DFT results

compound & space group & system & theory & remark & isotropic ⁹¹Zr hyperfine coupling a [MHz] \\
\hline
monoclinic ZrO2 & P21/c & Ti on Zr's site next to interstitial F, charge -2, spin 1/2, about C1 symmetry, nucleus: Zr with 7 O at 2.08 to 2.25 Å, 3.39 Å from the atom with the most spin & PBEsol on HSE06 geometries & hardly checked against measurements for such a metal; the isotropic part is numerically unsure by about 3 MHz; the isotropic part lacks core polarization & -5.91 \\
HfZrO$_4$ & Pc, No. 7 & gallium substitutional on hafnium paired with a tantalum substitutional on hafnium, polar orthorhombic phase, Hf and Zr in alternate (001) planes, charge +1, spin 1/2, about C1 symmetry, nucleus: Zr with 7 O at 2.01 to 2.35 Å, 2.35 Å from the atom with the most spin & PBEsol on HSE06 geometries & a lower, rearranged state exists; the isotropic part is numerically unsure by about 3 MHz; the isotropic part lacks core polarization & 3.42 \\